Calculated properties

Within DD-PBE0 on HSE06 geometries, the Y_Hf-F_O associate in ferroelectric orthorhombic hafnium oxide (charge +1, spin 1/2, on the O site with 3 Hf at a mean 2.10 Å, about C1 symmetry, nucleus: O with 3 Hf at 2.09 to 2.17 Å, 2.7 Å from the atom with the most spin) (remark: the electron may be partly the host's own) is found to have an isotropic ¹⁷O hyperfine constant A_iso of -6.83 MHz, a ¹⁷O anisotropic HFCC A_aniso (A∥ = A_iso + 2A_aniso) of -7.98 MHz, a ¹⁷O C_Q of 0.88 MHz and a spin-up minus spin-down electron count in the atom's Voronoi cell of 0.045 electrons.